{"formula": "O_N at the 180° (11-20) domain wall in wurtzite GaN", "case": "armchair polarity-inversion boundary, defect charge +1, one per 114 Å² of interface, migration without kinks or bulging", "xc": "PBEsol on r²SCAN+rVV10 geometries", "remark": "not checked against measurements; uncorrected for its images' field, which can attract the wall", "barrier to the wall stepping through the defect in the more favorable direction [eV]": 2.027, "barrier to the wall stepping through the defect in the less favorable direction [eV]": 2.028, "overall energy barrier for the domain wall to pass the defect, easier direction [eV]": 2.339, "overall energy barrier for the domain wall to pass the defect, harder direction [eV]": 2.340}
{"formula": "Sc-for-Ti substitution at the (100) 180° domain wall of tetragonal BaTiO₃", "case": "a and b constrained to SrTiO₃ substrate values, total defect charge q = -1, defect at x, y, z = (0.5, 0.5, 0.5) in the non-polar parent phase cell, one per 65 Å² of wall area, no bowing or kinks during wall motion", "xc": "r²SCAN+rVV10", "remark": "not checked against measurements; uncorrected for its images' field, which can attract the wall", "barrier to the wall stepping through the defect in the more favorable direction [eV]": 0.155, "barrier to the wall stepping through the defect in the less favorable direction [eV]": 0.155, "overall energy barrier for the domain wall to pass the defect, easier direction [eV]": 0.352, "overall energy barrier for the domain wall to pass the defect, harder direction [eV]": 0.353}
{"formula": "Yb_Ga at the 180° (21-30) domain wall in wurtzite GaN", "case": "IDB* structure, kink-kink separation 2.5 cells, kink-mediated wall motion using the existing kinks, defect charge state q = 0, areal density 1/(87 Å²) on the wall", "xc": "r²SCAN+rVV10", "remark": "not checked against measurements", "barrier to the wall stepping through the defect in the more favorable direction [eV]": 0.865, "barrier to the wall stepping through the defect in the less favorable direction [eV]": 0.877, "overall energy barrier for the domain wall to pass the defect, easier direction [eV]": 1.259, "overall energy barrier for the domain wall to pass the defect, harder direction [eV]": 1.332, "DW migration barrier, defect-free, same wall area [eV]": 1.138}
{"formula": "Hf in place of Zr at the 180° domain wall on (010) in polar orthorhombic (Pca21) ZrO2", "case": "with the tetragonal pattern kept and the polar layers in register, charge 0, defect at (0, 0, 0) of the non-polar parent's cell, one defect per 54 Å² of wall, wall moving with oxygen staying in its cation tetrahedron", "xc": "LDA on r²SCAN+rVV10 geometries", "remark": "not checked against measurements; may be far too low, as this method favours a form midway through the step", "barrier to the wall stepping through the defect in the more favorable direction [eV]": 0.156, "barrier to the wall stepping through the defect in the less favorable direction [eV]": 0.199, "DW migration barrier, defect-free, same wall area [eV]": 0.174}